- monoclinic MgAg4Ga3 (C2/m, monoclinic): r2SCAN Vzz(Mg) -0.13 ×10²¹ V/m², quadrupole asymmetry parameter for magnesium 0.05, magnitude of the Mg quadrupole coupling constant 0.617 MHz, max. NQR freq. (Mg) 0.185 MHz
- cubic MnF2 (Pa-3, cubic): r2SCAN+U Vzz(Mn) 3.90 ×10²¹ V/m², quadrupole asymmetry parameter for manganese 0.00, magnitude of the Mn quadrupole coupling constant 31.1 MHz, max. NQR freq. (Mn) 9.34 MHz, Vzz(F) -5.50 ×10²¹ V/m², quadrupole asymmetry parameter for fluorine 0.01
- trigonal PbFePuO6 (P-31c, trigonal): r2SCAN+U Vzz(Pb) -8.47 ×10²¹ V/m², quadrupole asymmetry parameter for lead 0.04, Vzz(Fe) 1.66 ×10²¹ V/m², quadrupole asymmetry parameter for iron 0.08, Vzz(O) -4.67 ×10²¹ V/m², quadrupole asymmetry parameter for oxygen 0.79
- monoclinic NiCuZn4 (C2/m, monoclinic): r2SCAN Vzz(Ni) -0.97 ×10²¹ V/m², quadrupole asymmetry parameter for nickel 0.69, magnitude of the Ni quadrupole coupling constant 3.81 MHz, max. NQR freq. (Ni) 2.05 MHz, Vzz(Cu) -1.43 ×10²¹ V/m², quadrupole asymmetry parameter for copper 0.14
- trigonal Cs3RbTl2H6 (P-3m1, trigonal): r2SCAN+rVV10 Vzz(Rb) -1.28 ×10²¹ V/m², quadrupole asymmetry parameter for rubidium 0.00, magnitude of the Rb quadrupole coupling constant 4.14 MHz, max. NQR freq. (Rb) 2.07 MHz, Vzz(Tl) -29.1 ×10²¹ V/m², quadrupole asymmetry parameter for thallium 0.00
- tetragonal Ta2Fe5AlB2 (P4/mbm, tetragonal): r2SCAN Vzz(Ta) 9.77 ×10²¹ V/m², quadrupole asymmetry parameter for tantalum 0.66, magnitude of the Ta quadrupole coupling constant 749 MHz, max. NQR freq. (Ta) 153 MHz, Vzz(Al) 0.42 ×10²¹ V/m², quadrupole asymmetry parameter for aluminum 0.00
- orthorhombic Ca2MnO4 (Cmce, orthorhombic): r2SCAN+U Vzz(Ca) -3.19 ×10²¹ V/m², quadrupole asymmetry parameter for calcium 0.98, magnitude of the Ca quadrupole coupling constant 3.14 MHz, max. NQR freq. (Ca) 0.604 MHz, Vzz(Mn) -0.25 ×10²¹ V/m², quadrupole asymmetry parameter for manganese 0.09
- monoclinic TiVN (P21/c, monoclinic): r2SCAN Vzz(Ti) -3.85 ×10²¹ V/m², quadrupole asymmetry parameter for titanium 0.74, magnitude of the Ti quadrupole coupling constant 23.0 MHz, max. NQR freq. (Ti) 4.64 MHz, Vzz(V) -2.72 ×10²¹ V/m², quadrupole asymmetry parameter for vanadium 0.44